Simulation summary

BEEF-vdW gives Nb8Ni (I4/mmm) a density of states within about 0.2 eV of the Fermi level of 1.022 states/eV per atom.
DFT-r2SCAN predicts that the rhombohedral Ir3La8(0001) surface (No. 148) (12.2 Å film) has a work function of 2.5 eV.
DFT-PBEsol gives oxygen substituting for nitrogen (site 3 of 6) in monoclinic Zr2Hf2N3 (No. 8) (1 in 18) a density of states within about 0.4 eV of the Fermi level of 0.436 states/eV per atom.
DFT-r2SCAN gives a neutral chromium vacancy in rhombohedral TaCr3Ag2S8 (No. 166) (28-atom cell) a mean outward shift of the defect site's first shell of neighbours of 0.116 Å and a largest shift of a host atom of 0.254 Å.
DFT-HSE06 gives the (010) surface of Ga2Al3PAs4 (Imm2) (8.0 Å film) an ionization energy of 5.7 eV.
DFT-r2SCAN predicts that GeO2 (C2/c) has a mean distance from Ge to its 4 nearest neighbours of 1.743 Å.
DFT-PBEsol gives the trigonal Al3GaP2As2(11-20) surface (No. 156) (3.9 Å film) an electron affinity of 3.8 eV.
DFT-PBEsol predicts that fluorine substituting for oxygen (next to 3 Bi) in triclinic Bi4MgO8 (No. 2) (6.25% F) (remark: doubtful: the moment doesn't fit the electron count, so bands are partly filled on this k-mesh) has a calculated widest gap near the Fermi level of 0.822 eV and a calculated gap between filled and empty levels of 0.000 eV.
DFT-r2SCAN gives zinc substituting for gallium in orthorhombic AlGa2Ca5 (No. 69) (1 in 8) a substitution energy of 0.7 eV.
vdW-DF-cx predicts that As substituting for Te (site 1 of 4) in HfTiSe2Te2 (P3m1) (1 in 12) (remark: doubtful: it includes the strain energy of another functional's geometry) has a substitution energy of 0.6 eV.
MACE-MPA-0 (machine-learned potential) predicts that rhombohedral NiIr4 (No. 166) has a formation energy of 0.0 eV per atom.
PET-MAD-S 1.6 (machine-learned potential) predicts that monoclinic Sn2CdPbSe2S2 (No. 12) has a bulk modulus of 49 GPa.
DFT-PBEsol predicts that a slab cut parallel to the (110) plane of NiSc (about 9 Å thick, with Pt for the outermost Ni) has a density of states within about 0.2 eV of the Fermi level of 0.656 states/eV per atom.
DFT-HSE06 gives trigonal Ge9Si2C (No. 156) a density of states within about 0.4 eV of the Fermi level of 0.051 states/eV per atom.
vdW-DF-cx gives the orthorhombic BiCuO3(100) surface (No. 62) (9.9 Å film) a density of states within about 0.2 eV of the Fermi level of 0.482 states/eV per atom.
DFT-PBEsol gives a slab cut parallel to the (311) plane of Sn2Ir (about 8 Å thick, with Pb for the outermost Sn) a density of states within about 0.2 eV of the Fermi level of 0.647 states/eV per atom.